a-In–Ga–Zn–O with cation ratio In:Ga:Zn = 4:2:3, O atom (bonded to 1 Ga and 2 Zn; 3.79 Å from the defect) at interstitial H (charge -1; as a hydroxyl; nearest metals In at 2.3 Å, In at 2.5 Å, Zn at 2.5 Å, In at 2.6 Å and In at 2.8 Å)
functional: DFT (r2SCAN)
remark: such values missed their lab check; a learned potential made the glass; metals trap two of the electrons, and in HSE06 such forms are almost never as stable as charge +1
nuclear quadrupole coupling constant C_Q of ¹⁷O: 5.17 MHz
electric field gradient asymmetry parameter: 0.63